transition-state theory on HSE06-D3(BJ)//r2SCAN+rVV10 with a ωB97M-V cluster correction run on a-SiO2 with F at an areal density of 4.1 × 10¹⁴ cm⁻², etch step (*O)2SiF2 + CF4(g) → (*O)SiF3 + *OCF3 (CF4 breaking the Si-O back bond), at the Si that starts bonded to F at 1.56, F at 1.58, O at 1.60 and O at 1.61 Å, whose 1.61 Å bond breaks, 1.45 nm² cell (remark: r2SCAN+rVV10 missed its lab check on barriers; one patch of a glass that a learned potential made; one site of one small amorphous model; the surface is metastable, as it has a lower form) finished: base-10 logarithm of the reaction rate in s⁻¹ per unoccupied site, starting from the gaseous reactant at 1 Torr and 25 °C = -51.9, base-10 logarithm of the reaction rate in s⁻¹ per unoccupied site, starting from the gaseous reactant at 1 Torr and 250 °C = -28.8, base-10 logarithm of the reaction rate in s⁻¹ per unoccupied site, starting from the gaseous reactant at 1 Torr and 600 °C = -16.3, log10(k/s⁻¹) for barrier crossing from the adsorbed state at 25 °C = -45.0, log10(k/s⁻¹) for barrier crossing from the adsorbed state at 250 °C = -20.6